1. HfP₄V₆ (#187): MACE-MPA-0 (machine-learned potential) lowest zone-centre optic mode frequency (negative when imaginary) 85.46 cm^-1
2. KGaGeO4 (I-4): MACE-MPA-0 (machine-learned potential) lowest zone-centre optic mode frequency (negative when imaginary) 102.0 cm^-1
3. silicon(IV) oxide (SiO₂) (#141), initially I41/amd: r2SCAN+D3(BJ)-ATM lowest zone-centre optic mode frequency (negative when imaginary) -37.40 cm^-1, mean electronic dielectric constant ε∞ 1.820, isotropically averaged refractive index n(λ → ∞) 1.349, optical anisotropy Δn (ne − no) -0.003 [experiment: SiO2 (amorphous): electronic permittivity 2.15 (high-frequency dielectric constant); SiO2 (quartz, P3121): refractive index 1.553 (at 589.3 nm, 293 K), size of the birefringence 0.009 (amethyst quartz)]
4. Cs2CuAuCl6 (I4/mmm): DFT-PBEsol lowest zone-centre optic mode frequency (negative when imaginary) 45.08 cm^-1
5. Sn2Si4C5Ge (Pmm2): DFT-PBEsol lowest zone-centre optic mode frequency (negative when imaginary) 95.70 cm^-1
6. GeTaY (#139): PET-MAD-S 1.6 (machine-learned potential) lowest zone-centre optic mode frequency (negative when imaginary) 110.0 cm^-1
7. ZrPd3Si5 (Imm2): MACE-MPA-0 (machine-learned potential) lowest zone-centre optic mode frequency (negative when imaginary) 42.52 cm^-1
8. SrMgPF (P4/nmm): rev-vdW-DF2 lowest zone-centre optic mode frequency (negative when imaginary) 79.06 cm^-1
9. Br₆Li₂Pd (#148): rev-vdW-DF2 lowest zone-centre optic mode frequency (negative when imaginary) 56.91 cm^-1
10. AlGaPSb (#156), [0001]–[112̄0] shear strain: +1.12%: DFT-r2SCAN lowest zone-centre optic mode frequency (negative when imaginary) 58.46 cm^-1
11. Ag₅Lu₄Zr (#123): PET-OMat-S (machine-learned potential) lowest zone-centre optic mode frequency (negative when imaginary) 34.58 cm^-1
12. Cr2AsTe6 (P-31m): SevenNet-l3i5 (machine-learned potential) (remark: doubtful: it relaxed to a cell whose proportions differ from the given one's by over 8%) lowest zone-centre optic mode frequency (negative when imaginary) 33.01 cm^-1
13. RuCuPtAl (F-43m): PET-OMat-S (machine-learned potential) lowest zone-centre optic mode frequency (negative when imaginary) 111.8 cm^-1
14. Sr8InN4 (R-3m): PET-OMAD-S (machine-learned potential) lowest zone-centre optic mode frequency (negative when imaginary) 39.07 cm^-1
15. TiNbSb (I4mm): DFT-PBEsol lowest zone-centre optic mode frequency (negative when imaginary) 173.3 cm^-1
16. Al₄AuCuZr₆ (#139): DFT-PBEsol lowest zone-centre optic mode frequency (negative when imaginary) 79.73 cm^-1